Simulation summary

Formula & Space group & System & Method & E$_{CBM}$ − E(Ce³⁺ 5d) [eV] \\
\hline
GdLuSiO5 & P21/c & - & r2SCAN+U, at the excited state's structure & 0.76 \\
GdI$_4$Na & P2/m & - & PBEsol, at the excited state's structure & 0.67 \\
Gd$_2$O$_7$Si$_2$ & P2$_1$/c & - & r2SCAN+U, at the excited state's structure & 0.97 \\
Gd7ScSi6O24 & R3 & - & r2SCAN+U, at the excited state's structure & 0.73 \\
LaYI2Cl4 & R32 & site: La1 & r2SCAN+U, at the excited state's structure & 1.03 \\